According to transition-state theory on HSE06-D3(BJ)//r2SCAN+rVV10, the reaction O-SiH2I* + H2O → O-SiH2(OH)* + HI (co-reactant's ligand exchange; following O-H* + SiH2I2 → O-SiH2I* + HI; the grafted Si is bonded to one O of the surface) on OH-terminated α-cristobalite SiO2(101), 4.9 single SiOH/nm² (surface cell area 1.63 nm²) (remark: r2SCAN+rVV10 missed its lab check on barriers) has a log10 of the rate constant of crossing the barrier in s⁻¹ (from the adsorbed state, 300 °C) of 6.6 and a log10 of the rate constant of crossing the barrier in s⁻¹ (from the adsorbed state, 400 °C) of 7.4.